{"formula": "Ga₃AlN₄", "sg": "No. 166", "case": "(0001) in-plane biaxial strain of -0.75%", "xc": "PBE+D4", "hole mass (harmonic mean over directions) [m_e]": 0.705}
{"formula": "RuVO4", "sg": "Cmmm", "xc": "SevenNet-0 (machine-learned potential)", "remark": "doubtful: it relaxed to a cell whose proportions differ from the given one's by over 8%; without LO-TO splitting", "top optical phonon [cm⁻¹]": 619}